{"formula": "crystalline NbWC2 gate on HfO2, with 7 O/nm² at the interface", "xc": "r2SCAN with HSE06 band edges", "remark": "a learned potential made the glass; doubtful", "p-type Schottky barrier height [eV]": 3.38}
{"formula": "film of Ni(111) on LaGaO3(120)", "xc": "r2SCAN+rVV10", "remark": "the interface didn't stay intact", "interfacial spacing d [Å]": 1.33}